DFT results

crystal	symmetry	system	method	result
CoCuPt	Imm2	-	LDA (VWN)	net magnetic moment 0.70 μB per atom
PbSiGe2	R3m	-	PBE	density of states within about 0.4 eV of the Fermi level 0.164 states/eV per atom
Ba2Ag2BiAs	P-6m2	1 + 1 superlattice	PBE+rVV10L	density of states within about 0.4 eV of the Fermi level 0.101 states/eV per atom
CsSnBr2Cl	P4/mmm	-	r2SCAN	formation energy -1.51 eV per atom
SnPbCSi	Pm	2 + 2 superlattice	r2SCAN	mean distance from Sn to its 4 nearest neighbours 2.413 Å; mean distance from Pb to its 4 nearest neighbours 2.503 Å
HfSe2	-	sheet, two layers, parallel, Se over Se	optB86b-vdW	ionization potential 6.26 eV
ordered TiSe0.5S0.5	Pmc2_1	m/n superlattice, m = 1, n = 1	PBEsol	density 5.443 g/cm³; mean distance to the nearest neighbour 2.445 Å; lattice constant a 3.336 Å; lattice constant b 6.019 Å; lattice constant c 6.283 Å; mean distance from Se to its 6 nearest neighbours 2.545 Å
ordered Sc0.5In0.5N	P3m1	m/n superlattice, m = 3, n = 3	PBEsol	density 5.420 g/cm³; mean distance to the nearest neighbour 2.109 Å; lattice constant a 3.610 Å; mean distance from In to its 4 nearest neighbours 2.165 Å; mean distance from Sc to its 4 nearest neighbours 2.099 Å